protonolysis reaction ScCl3(g) + N2H4(g) → Sc(NH2NH)Cl2(g) + HCl(g) / transition-state theory with Eckart tunneling on r2SCAN-D4//ωB97X-D3(BJ) (remark: the same calculation in ωB97M-V missed its lab check on rates; overstated, as the saddle lies below the reactants; the pair may be trapped as a complex) / log10 k at 100 °C (high-pressure limit, k in cm³ molecule⁻¹ s⁻¹): -13.0 / log10 k at 200 °C (high-pressure limit, k in cm³ molecule⁻¹ s⁻¹): -12.3 / log10 k at 300 °C (high-pressure limit, k in cm³ molecule⁻¹ s⁻¹): -12.2 / log10 k at 400 °C (high-pressure limit, k in cm³ molecule⁻¹ s⁻¹): -12.2
surface-hydroxylated m-HfO2(-111) (2.3 OH_t and 2.3 OH_br per nm²), N atom (bonded to H and 2 Si, and to Hf of the surface; donating an H bond to O) of intact adsorbed SiMe3(NHSiMe3), coverage 0.76 × 10¹⁴ cm⁻² / r2SCAN ΔSCF on r2SCAN+rVV10 geometries (remark: not checked against measurements) / core-level N 1s binding-energy shift (relative to N bonded to H and 2 Si in gaseous SiMe3(NHSiMe3)): 0.10 eV / initial-state part of the N 1s shift (relative to N bonded to H and 2 Si in gaseous SiMe3(NHSiMe3)): 1.51 eV / final-state (screening) part of the N 1s shift (relative to N bonded to H and 2 Si in gaseous SiMe3(NHSiMe3)): -1.41 eV